At the r2SCAN meta-GGA level, BaGeF6 (space group R-3m) shows a mean Bader charge (Ba) of 1.79 e, a mean Bader charge (Ge) of 2.80 e and a mean Bader charge (F) of -0.77 e.